DFT results

PET-OMat-S (machine-learned potential) gives Mo2Ti2Si3Ge (Pm) an energy of formation of -0.3 eV per atom. LDA gives PtPdTe4 (P2/m) (remark: doubtful: it includes the strain energy of another functional's geometry) an energy of formation of -0.4 eV per atom. GGA-PBE predicts that Ge3C (P-4m2) has an energy of formation of 0.5 eV per atom. MACE-MPA-0 (machine-learned potential) gives Y2InPb5 (I4/mmm) an energy of formation of -0.3 eV per atom. optB88-vdW predicts that NbZrWN3 (I4mm) (remark: doubtful: it includes the strain energy of another functional's geometry) has an energy of formation of -1.0 eV per atom. GGA-PBE gives CoNi3Si8 (Cmmm) an energy of formation of -0.4 eV per atom. GGA-PBEsol predicts that Ta5C6 (P63/mcm) has an energy of formation of -0.2 eV per atom. GGA-PBE predicts that BaMn8P4 (C2/m) has an energy of formation of -0.5 eV per atom. GGA-PBEsol gives Ga4Al2PAs5 (Cm) an energy of formation of -0.4 eV per atom. vdW-DF-cx gives MgHfO3 (R3m) (remark: doubtful: it includes the strain energy of another functional's geometry) an energy of formation of -3.0 eV per atom. r²SCAN predicts that ThSn2O6 (P-31m) has an energy of formation of -2.6 eV per atom. PBE+D3 gives In3GaSe4 (P3m1) (remark: doubtful: it includes the strain energy of another functional's geometry) an energy of formation of -0.5 eV per atom.